Calculations on a Te substitutional in diamond cubic Si (+2 charge state, excluding phonon scattering by free carriers) with HSE06 (partly with r2SCAN force constants) + T-matrix and Boltzmann transport (remark: the same calculation in r2SCAN missed its lab check on dopants that give free carriers) yield a lattice thermal conductivity at 300 K (1e17 defects/cm³) of 173 W/(m K), a lattice thermal conductivity at 300 K (1e18 defects/cm³) of 166 W/(m K), a lattice thermal conductivity at 300 K (1e19 defects/cm³) of 136 W/(m K) and a lattice thermal conductivity at 300 K (1e20 defects/cm³) of 72.6 W/(m K).

Calculations on a vacancy on the O sublattice of corundum-type Ga₂O₃ (charge +2, defect conc. 1E20 cm-3, w/o free-carrier scattering) with r2SCAN + T-matrix and Boltzmann transport (remark: this method missed its lab check on dopants that give free carriers; the defect's scattering is probably a little low; the change in the bonds probably reaches beyond the atoms calculated; a lower structure may have been missed; this charge state may not be the stable one) yield a lattice thermal conductivity at 300 K (perpendicular to c) of 13.8 W/(m K) and a lattice thermal conductivity at 300 K (along c) of 14.4 W/(m K).

Calculations on a vanadium dopant on a C site in 4H-SiC (4H, C k site, +3 charge state, off-center V, resembling a vacancy–interstitial pair, free-carrier scattering neglected, defect concentration 1×10²⁰ cm⁻³) with r2SCAN + T-matrix and Boltzmann transport (remark: this method missed its lab check on dopants that give free carriers; the defect's scattering is probably a little low) yield a lattice thermal conductivity at 300 K (perpendicular to c) of 151 W/(m K) and a lattice thermal conductivity at 300 K (along c) of 142 W/(m K).

Calculations on a H interstitial defect in baddeleyite-type HfO₂ (charge state -1, free-carrier scattering neglected, defect concentration 1×10²⁰ cm⁻³, lattice parameters a < b < c) with HSE06 (partly with r2SCAN force constants) + T-matrix and Boltzmann transport (remark: the same calculation in r2SCAN missed its lab check on dopants that give free carriers; the defect's scattering is probably a little low; the host's anharmonic force constants fit less well than usual) yield a lattice thermal conductivity at 300 K (along a) of 11.6 W/(m K), a lattice thermal conductivity at 300 K (along b) of 12.4 W/(m K) and a lattice thermal conductivity at 300 K (perpendicular to a and b) of 9.95 W/(m K).